Q: What does MACE-MPA-0 (machine-learned potential) give for trigonal TaCo3 intermetallic (space group P3m1) (5 GPa)?
A: The H − H(R-3m) is 76.94 meV per atom.

Q: What does DFT (LDA) give for monoclinic Sb2Te3 (space group C2/c) (2 GPa) (remark: doubtful: it includes the strain energy of another functional's geometry)?
A: The H − H(R-3m) is 87.19 meV per atom.

Q: What does DFT (LDA) give for the gallium antimonide GaSb (2 GPa)?
A: The H − H(R-3m) is -307.2 meV per atom.

Task: estimate the PET-OMAD-S (machine-learned potential) result for trigonal ordered Ga0.5Al0.5N (space group P3m1) (12 GPa).
Answer: H − H(R-3m) -134.5 meV per atom